Relaxed structures from a DFT study of As on Ga's site at the Ga core of the perfect 60° dislocation in GaAs (F-43m)

They can include metastable forms and reference structures, such as a clean host or a free molecule. Learned potentials proposed many of the starting structures, and made any amorphous part.

The defect in the dipole's cell (As289Ga287), relaxed in r2SCAN:
576
Lattice="18.9511 -19.7375 -0.8986 22.6495 19.7375 0.508 0 0 16.0337" pbc="T T T"
As 24.822 -0.431 -0.23
As 23.015 -3.707 0.009
Ga 18.331 -2.857 0.004
Ga 25.321 -2.868 0.013
As 20.876 -6.995 0.149
Ga 23.181 -6.171 0.14
As 16.101 -3.75 0.084
As 20.648 -16.872 0.216
Ga 23.035 -16.059 0.225
As 25.626 -10.28 0.244
Ga 20.93 -9.458 0.25
As 27.959 -6.919 0.206
Ga 16.269 -6.191 0.221
As 30.339 -3.433 0.189
Ga 16.125 -16.039 0.271
As 16.277 -13.584 0.33
As 23.207 -13.599 0.265
Ga 25.562 -12.774 0.259
Ga 18.581 -12.748 0.272
As 18.627 -10.291 0.271
Ga 27.967 -9.44 0.281
Ga 30.3 -5.989 0.273
Ga 14.064 -9.478 0.39
As 14.013 -7.056 0.389
Ga 11.644 -3.017 0.416
As 11.138 -0.643 0.384
As 11.782 -10.288 0.514
Ga 32.877 -2.738 0.497
Ga 9.475 -6.37 0.621
As 7.163 -7.052 0.726
As 9.471 -3.987 0.745
As 40.425 -0.441 0.667
As 33.503 -0.317 0.739
Ga 35.914 0.445 0.695
As 36.462 2.868 0.84
Ga 5.17 -2.862 0.878
Ga 32.138 3.971 1.009
Ga 34.445 7.044 0.963
As 5.71 -0.447 1.077
Ga 8.135 0.328 1.068
Ga 1.197 0.433 1.052
As 8.825 2.74 1.14
As 29.902 3.112 1.144
As 32.132 6.359 1.062
Ga 27.563 7.076 1.241
Ga 29.815 10.279 1.165
Ga 11.359 3.451 1.267
As 11.317 6.003 1.252
Ga 13.651 6.928 1.327
As 13.658 9.449 1.276
As 27.523 9.495 1.258
Ga 16.003 10.273 1.35
Ga 25.331 13.586 1.342
Ga 25.445 3.744 1.411
As 18.405 6.155 1.408
As 25.314 6.189 1.353
Ga 20.711 6.985 1.404
As 20.67 9.445 1.377
Ga 22.974 10.281 1.352
As 23.027 12.737 1.382
As 16.063 12.761 1.355
Ga 18.423 13.557 1.398
As 25.502 16.037 1.422
As 14.445 -0.541 1.542
As 16.25 2.843 1.463
As 23.21 2.862 1.503
Ga 18.553 3.69 1.491
As 18.62 16.02 1.46
Ga 20.994 16.861 1.469
As 21.362 -0.439 1.748
Ga 16.67 0.397 1.669
Ga 23.618 0.423 1.731
As 28.273 -0.356 1.773
As 19.519 -3.715 2.02
Ga 21.794 -2.88 1.984
Ga 19.7 -6.171 2.149
As 26.604 -3.655 2.062
Ga 14.931 -2.927 2.069
Ga 28.949 -2.769 2.121
Ga 30.269 0.906 2.065
Ga 19.54 -16.029 2.226
Ga 22.044 -12.742 2.248
As 22.098 -10.274 2.245
Ga 24.427 -9.454 2.228
As 17.423 -7.013 2.224
As 24.39 -6.978 2.16
Ga 26.717 -6.135 2.185
As 17.202 -16.886 2.262
As 19.713 -13.57 2.267
Ga 15.182 -12.729 2.348
As 29.129 -10.319 2.301
Ga 17.483 -9.459 2.278
As 31.477 -6.885 2.308
As 15.2 -10.295 2.376
Ga 12.871 -6.262 2.412
As 12.749 -3.85 2.399
Ga 10.637 -9.52 2.541
Ga 33.854 -6.12 2.455
As 34.015 -3.636 2.507
As 10.614 -7.122 2.598
Ga 36.451 -2.862 2.571
As 36.97 -0.432 2.688
Ga 39.352 0.419 2.68
Ga 6.074 -6.211 2.755
Ga 8.459 -3.097 2.792
Ga 32.57 0.731 2.787
As 6.158 -3.781 2.856
Ga 35.464 3.789 2.864
As 35.541 6.211 2.945
As 2.271 -0.422 3.05
As 33.172 3.086 2.982
As 9.047 -0.73 3.094
Ga 4.653 0.419 3.086
As 5.216 2.841 3.122
Ga 7.659 3.614 3.143
Ga 30.997 7.116 3.089
As 30.964 9.517 3.148
Ga 28.761 3.906 3.166
As 7.767 6.107 3.169
As 28.718 6.312 3.228
Ga 10.145 6.889 3.239
As 12.669 2.707 3.308
As 24.113 9.456 3.348
Ga 12.494 10.321 3.264
Ga 26.393 10.305 3.279
As 26.425 12.739 3.329
Ga 13.145 0.235 3.424
As 26.597 2.915 3.422
Ga 14.985 3.645 3.422
As 14.878 6.129 3.355
As 21.883 6.161 3.412
Ga 17.206 6.97 3.398
Ga 24.161 7.008 3.361
As 17.181 9.446 3.362
Ga 19.509 10.265 3.381
As 19.571 12.73 3.399
Ga 21.901 13.563 3.396
Ga 24.432 16.884 3.443
As 19.765 2.86 3.519
Ga 22.038 3.705 3.491
As 22.096 16.02 3.462
As 17.896 -0.442 3.716
Ga 20.156 0.413 3.71
Ga 27.042 0.499 3.724
As 24.822 -0.431 3.779
As 23.015 -3.707 4.018
Ga 18.335 -2.877 4.001
Ga 25.32 -2.868 4.021
Ga 23.181 -6.17 4.146
As 16.1 -3.752 4.091
As 20.649 -16.865 4.221
Ga 23.03 -16.034 4.22
As 25.611 -10.276 4.243
Ga 20.93 -9.453 4.236
As 20.874 -6.991 4.164
As 27.959 -6.919 4.214
Ga 16.268 -6.192 4.228
As 30.337 -3.433 4.197
Ga 16.125 -16.037 4.279
As 16.278 -13.582 4.337
As 23.193 -13.565 4.252
Ga 25.557 -12.768 4.264
Ga 18.581 -12.742 4.276
As 18.625 -10.286 4.275
Ga 27.958 -9.44 4.281
Ga 30.301 -5.989 4.281
Ga 14.069 -9.478 4.394
As 14.013 -7.057 4.397
Ga 11.643 -3.017 4.424
As 11.137 -0.642 4.391
As 11.785 -10.288 4.52
Ga 32.876 -2.737 4.504
Ga 9.474 -6.369 4.63
As 7.162 -7.051 4.735
As 40.427 -0.438 4.674
As 33.502 -0.316 4.747
Ga 35.913 0.445 4.704
As 9.47 -3.987 4.753
As 36.462 2.868 4.848
Ga 5.17 -2.868 4.888
Ga 32.139 3.971 5.017
Ga 34.445 7.044 4.971
As 5.712 -0.456 5.089
Ga 8.135 0.326 5.077
Ga 1.199 0.437 5.059
As 32.133 6.359 5.07
As 8.828 2.739 5.15
As 29.903 3.113 5.153
Ga 27.562 7.076 5.25
Ga 29.812 10.28 5.173
Ga 11.36 3.449 5.276
As 11.32 6.001 5.262
Ga 13.653 6.926 5.337
As 13.664 9.447 5.286
As 27.521 9.495 5.267
Ga 25.445 3.745 5.42
As 18.406 6.156 5.416
As 25.314 6.189 5.361
Ga 20.711 6.985 5.411
As 20.669 9.445 5.385
Ga 16.006 10.274 5.359
Ga 22.974 10.281 5.36
As 23.027 12.736 5.39
As 16.064 12.762 5.364
Ga 18.424 13.558 5.407
Ga 25.331 13.585 5.35
As 25.502 16.035 5.431
As 14.445 -0.541 5.548
As 16.25 2.844 5.466
As 23.21 2.863 5.511
Ga 18.554 3.69 5.498
As 18.621 16.021 5.468
Ga 20.996 16.862 5.476
Ga 16.669 0.399 5.667
Ga 23.618 0.424 5.739
As 21.362 -0.437 5.756
As 28.274 -0.355 5.781
As 19.516 -3.709 6.028
Ga 21.792 -2.878 5.99
As 26.604 -3.654 6.07
Ga 14.931 -2.927 6.076
Ga 28.949 -2.768 6.129
Ga 30.269 0.906 6.075
Ga 19.54 -16.028 6.233
As 22.096 -10.269 6.238
Ga 24.426 -9.452 6.236
As 17.421 -7.011 6.232
As 24.39 -6.975 6.167
Ga 19.697 -6.164 6.156
Ga 26.718 -6.134 6.193
As 17.202 -16.885 6.269
As 19.713 -13.568 6.272
Ga 22.043 -12.737 6.256
As 29.125 -10.318 6.302
Ga 17.481 -9.457 6.279
As 31.477 -6.884 6.317
Ga 15.182 -12.729 6.355
As 15.198 -10.294 6.383
Ga 12.87 -6.262 6.418
As 12.749 -3.85 6.406
Ga 10.637 -9.52 6.546
Ga 33.854 -6.12 6.463
As 34.015 -3.636 6.515
As 10.614 -7.122 6.606
Ga 36.451 -2.862 6.579
As 36.97 -0.432 6.696
Ga 39.353 0.419 6.687
Ga 6.075 -6.212 6.765
Ga 8.46 -3.098 6.801
Ga 32.571 0.731 6.796
As 6.159 -3.783 6.867
Ga 35.464 3.789 6.872
As 33.172 3.087 6.99
As 35.541 6.212 6.953
As 9.049 -0.731 7.103
As 2.27 -0.421 7.057
Ga 4.651 0.425 7.086
As 5.212 2.85 7.115
Ga 7.657 3.616 7.147
Ga 30.998 7.117 7.098
Ga 28.761 3.907 7.174
As 7.764 6.109 7.173
As 28.719 6.313 7.236
Ga 10.143 6.889 7.244
As 30.964 9.517 7.154
As 12.67 2.705 7.317
Ga 12.492 10.322 7.267
Ga 26.394 10.305 7.288
As 26.426 12.74 7.338
Ga 13.147 0.235 7.432
As 26.598 2.917 7.43
Ga 14.988 3.639 7.432
As 14.88 6.125 7.364
As 21.883 6.164 7.42
Ga 17.207 6.968 7.407
Ga 24.162 7.01 7.37
As 17.182 9.445 7.372
As 24.113 9.458 7.357
Ga 19.51 10.265 7.39
As 19.571 12.73 7.408
Ga 21.901 13.563 7.404
As 19.766 2.865 7.527
Ga 22.04 3.71 7.499
As 22.096 16.02 7.47
Ga 24.432 16.885 7.45
As 17.891 -0.421 7.716
Ga 20.158 0.419 7.718
Ga 27.043 0.501 7.733
As 24.823 -0.429 7.787
As 23.015 -3.703 8.026
Ga 25.322 -2.866 8.03
Ga 18.327 -2.844 7.996
As 16.101 -3.748 8.097
As 20.648 -16.869 8.227
Ga 23.031 -16.043 8.221
As 25.616 -10.276 8.247
Ga 20.915 -9.439 8.219
As 20.872 -6.978 8.173
As 27.96 -6.918 8.222
Ga 16.266 -6.188 8.234
Ga 23.182 -6.166 8.152
As 30.338 -3.431 8.206
Ga 16.125 -16.038 8.287
As 16.276 -13.583 8.345
As 23.197 -13.576 8.252
Ga 25.558 -12.769 8.272
Ga 18.58 -12.746 8.28
As 18.622 -10.288 8.279
Ga 27.962 -9.438 8.286
Ga 30.301 -5.988 8.29
Ga 14.063 -9.477 8.399
As 14.011 -7.055 8.404
Ga 11.646 -3.018 8.433
As 11.139 -0.643 8.4
As 11.782 -10.288 8.527
Ga 32.876 -2.737 8.512
Ga 9.476 -6.37 8.638
As 7.164 -7.052 8.744
As 40.425 -0.44 8.682
Ga 35.914 0.445 8.712
As 9.472 -3.988 8.762
As 33.503 -0.316 8.756
Ga 5.169 -2.862 8.895
As 36.462 2.868 8.856
Ga 32.139 3.971 9.025
Ga 34.446 7.044 8.979
As 5.709 -0.447 9.093
Ga 8.134 0.327 9.084
Ga 1.197 0.435 9.066
As 32.133 6.36 9.078
As 8.825 2.74 9.157
As 29.903 3.114 9.161
Ga 29.816 10.28 9.183
Ga 11.359 3.45 9.283
As 11.317 6.002 9.268
Ga 13.652 6.926 9.344
Ga 27.564 7.078 9.258
As 13.658 9.448 9.293
As 27.524 9.497 9.276
Ga 25.447 3.749 9.428
As 18.406 6.156 9.425
As 25.315 6.193 9.37
Ga 20.712 6.985 9.42
As 20.67 9.445 9.394
Ga 16.003 10.273 9.366
Ga 22.974 10.281 9.369
As 23.027 12.737 9.399
As 16.063 12.761 9.372
Ga 18.423 13.557 9.415
Ga 25.332 13.586 9.359
As 25.502 16.037 9.439
As 16.252 2.841 9.479
As 23.212 2.869 9.519
Ga 18.555 3.69 9.507
As 18.62 16.021 9.477
Ga 20.994 16.861 9.484
As 14.445 -0.541 9.558
Ga 16.672 0.394 9.682
Ga 23.622 0.433 9.747
As 21.366 -0.428 9.764
As 28.275 -0.354 9.79
As 19.506 -3.661 10.016
Ga 21.797 -2.868 9.999
Ga 19.677 -6.099 10.133
As 26.606 -3.652 10.078
Ga 14.933 -2.926 10.084
Ga 28.949 -2.767 10.138
Ga 30.27 0.907 10.081
Ga 19.538 -16.038 10.24
As 22.139 -10.32 10.158
Ga 24.446 -9.448 10.242
As 17.424 -7.002 10.24
As 24.388 -6.972 10.176
Ga 26.719 -6.133 10.202
As 17.2 -16.889 10.277
As 19.709 -13.578 10.276
Ga 22.044 -12.777 10.26
As 29.122 -10.318 10.312
Ga 17.475 -9.448 10.273
As 31.476 -6.885 10.325
Ga 15.185 -12.728 10.364
As 15.195 -10.291 10.388
Ga 12.871 -6.262 10.428
As 12.752 -3.85 10.416
Ga 33.853 -6.121 10.472
As 34.013 -3.636 10.523
Ga 10.641 -9.519 10.557
As 10.616 -7.121 10.615
Ga 36.45 -2.863 10.587
As 36.968 -0.433 10.705
Ga 39.351 0.416 10.696
Ga 6.075 -6.21 10.772
Ga 8.461 -3.097 10.809
Ga 32.57 0.732 10.803
As 6.159 -3.78 10.874
Ga 35.464 3.79 10.881
As 33.172 3.087 10.998
As 35.543 6.213 10.962
As 9.048 -0.73 11.111
As 2.27 -0.42 11.065
Ga 4.649 0.428 11.096
As 5.209 2.854 11.126
Ga 31 7.118 11.107
Ga 7.656 3.615 11.156
Ga 28.764 3.912 11.183
As 7.764 6.108 11.18
As 28.721 6.317 11.245
As 30.967 9.518 11.165
As 12.668 2.706 11.325
Ga 10.143 6.89 11.252
Ga 12.489 10.321 11.277
Ga 26.395 10.306 11.296
As 26.426 12.741 11.346
Ga 13.146 0.235 11.441
As 26.601 2.924 11.437
Ga 14.987 3.641 11.44
As 14.878 6.127 11.372
As 21.883 6.164 11.43
Ga 17.206 6.969 11.415
Ga 24.162 7.01 11.379
As 17.18 9.446 11.379
As 24.114 9.458 11.366
Ga 19.509 10.265 11.398
As 19.571 12.73 11.416
Ga 21.9 13.563 11.412
As 19.766 2.863 11.537
Ga 22.04 3.708 11.509
As 22.096 16.021 11.478
Ga 24.431 16.885 11.458
As 17.896 -0.434 11.735
Ga 20.158 0.417 11.728
Ga 27.049 0.51 11.741
As 24.829 -0.416 11.794
As 23.028 -3.683 12.035
Ga 18.332 -2.865 12.021
Ga 25.332 -2.85 12.039
As 20.853 -6.807 12.148
As 16.101 -3.748 12.108
As 20.648 -16.868 12.238
Ga 23.031 -16.041 12.235
As 27.958 -6.92 12.231
Ga 16.267 -6.188 12.245
Ga 23.196 -6.139 12.161
As 30.335 -3.434 12.214
Ga 16.116 -16.049 12.296
As 23.198 -13.573 12.27
Ga 18.577 -12.789 12.295
Ga 25.561 -12.773 12.28
As 18.539 -10.338 12.289
As 25.612 -10.28 12.26
As 20.941 -9.435 12.266
Ga 27.959 -9.44 12.298
Ga 30.3 -5.99 12.298
As 16.267 -13.597 12.355
Ga 14.071 -9.477 12.412
As 14.013 -7.055 12.414
Ga 11.646 -3.017 12.441
As 11.138 -0.642 12.408
As 11.788 -10.287 12.538
Ga 32.873 -2.739 12.521
Ga 9.476 -6.369 12.647
As 40.426 -0.44 12.691
Ga 35.907 0.441 12.72
As 7.163 -7.05 12.752
As 9.472 -3.987 12.77
As 33.498 -0.319 12.764
Ga 5.169 -2.862 12.903
As 36.455 2.861 12.865
Ga 32.14 3.971 13.035
Ga 34.447 7.045 12.988
As 5.709 -0.447 13.101
Ga 8.134 0.327 13.093
Ga 1.198 0.434 13.076
As 32.134 6.359 13.087
As 8.824 2.74 13.165
As 29.903 3.113 13.169
Ga 29.815 10.281 13.191
Ga 11.358 3.45 13.292
As 11.317 6.002 13.277
Ga 27.564 7.078 13.267
As 13.659 9.448 13.302
As 27.524 9.497 13.284
Ga 25.446 3.747 13.436
As 18.405 6.156 13.433
As 25.315 6.191 13.379
Ga 13.652 6.926 13.353
Ga 20.711 6.985 13.429
As 20.669 9.446 13.402
Ga 16.003 10.273 13.375
Ga 22.974 10.282 13.377
As 23.027 12.737 13.407
As 16.063 12.761 13.38
Ga 18.424 13.557 13.423
Ga 25.331 13.587 13.367
As 25.502 16.037 13.447
As 16.25 2.843 13.487
As 23.211 2.866 13.529
Ga 18.554 3.691 13.516
As 18.62 16.021 13.485
Ga 20.995 16.861 13.493
As 14.445 -0.541 13.567
Ga 16.671 0.396 13.692
As 21.365 -0.433 13.774
As 28.275 -0.356 13.798
Ga 23.621 0.428 13.756
Ga 21.796 -2.873 14.009
As 19.512 -3.686 14.058
As 26.607 -3.654 14.087
Ga 14.933 -2.925 14.096
Ga 28.95 -2.769 14.149
Ga 30.269 0.906 14.094
As 17.424 -7.008 14.248
As 24.383 -6.98 14.183
Ga 19.689 -6.132 14.189
Ga 26.714 -6.137 14.21
As 17.2 -16.889 14.287
Ga 19.538 -16.039 14.253
As 19.713 -13.58 14.298
Ga 22.059 -12.802 14.299
As 29.122 -10.318 14.322
Ga 17.475 -9.454 14.319
Ga 24.452 -9.459 14.266
As 31.476 -6.885 14.333
Ga 15.184 -12.73 14.374
As 22.167 -10.361 14.376
As 15.195 -10.295 14.405
Ga 12.871 -6.262 14.437
As 12.751 -3.85 14.424
Ga 33.853 -6.121 14.48
As 34.014 -3.636 14.532
Ga 10.64 -9.52 14.565
As 10.615 -7.122 14.623
Ga 36.45 -2.863 14.596
As 36.968 -0.433 14.713
Ga 39.351 0.416 14.705
Ga 6.075 -6.21 14.781
Ga 8.46 -3.097 14.817
Ga 32.57 0.731 14.813
As 6.159 -3.78 14.882
Ga 35.464 3.789 14.889
As 33.172 3.087 15.008
As 35.542 6.212 14.971
As 9.048 -0.729 15.119
As 2.27 -0.421 15.074
Ga 4.65 0.427 15.104
As 5.209 2.852 15.137
Ga 30.998 7.117 15.114
Ga 7.656 3.615 15.165
Ga 28.761 3.906 15.191
As 7.764 6.108 15.191
As 30.966 9.517 15.172
As 12.668 2.706 15.334
As 28.719 6.313 15.253
Ga 10.143 6.89 15.261
Ga 12.489 10.322 15.285
Ga 26.394 10.306 15.305
As 26.598 2.916 15.446
Ga 14.987 3.641 15.449
As 14.878 6.127 15.381
As 21.883 6.163 15.438
Ga 17.206 6.969 15.424
Ga 24.162 7.009 15.387
As 17.18 9.446 15.388
As 24.113 9.457 15.374
Ga 19.509 10.265 15.407
As 19.571 12.73 15.425
As 26.426 12.741 15.354
Ga 21.9 13.563 15.421
Ga 13.146 0.236 15.45
As 19.765 2.863 15.545
Ga 22.039 3.708 15.517
As 22.096 16.021 15.487
Ga 24.431 16.885 15.467
As 17.893 -0.428 15.746
Ga 20.157 0.417 15.736
Ga 27.043 0.499 15.749
